According to r2SCAN+rVV10//rev-vdW-DF2, adsorbed N atoms on the Ni-terminated δ-Ni2Si(100) facet (b < a < c setting) (1.05 nm² of surface per periodic cell) (remark: not checked against measurements) has a mean formation energy per adsorbate (1.0 per nm², against N2(g)) of -0.08 eV and a mean formation energy per adsorbate (3.8 per nm², against N2(g)) of 0.04 eV.